- rubidium sodium thallium iodide (RbNa2Tl3I6) (C2/m, monoclinic): MS2 electron effective mass 0.45 m_e
- Al3Sc2P3S3 (Pmm2, orthorhombic): N12 electron effective mass 1.15 m_e
- C8H8Br4 (P21/c), at 1.5 GPa: rVV10 (remark: doubtful) electron effective mass 2.07 m_e
- CFN (Imm2, orthorhombic): GLLB-SC electron effective mass 0.86 m_e
- LiAs3O8 (C2/m, monoclinic), ε_biax = -3% in the (001) plane: DFT (PBEsol) electron effective mass 0.53 m_e
- Ac2SiBr2 (P-3m1, trigonal): LDA (VWN) (remark: doubtful: the gap is so narrow that the bands may be inverted) electron effective mass 0.25 m_e
- C2F6Br5SeTa (Cmc21): r2SCAN+D3(BJ) (remark: doubtful) electron effective mass 4.87 m_e
- AlIn3P3As (Cm, monoclinic), ε_biax = +1.2% in the (010) plane: DFT (r2SCAN) electron effective mass 0.09 m_e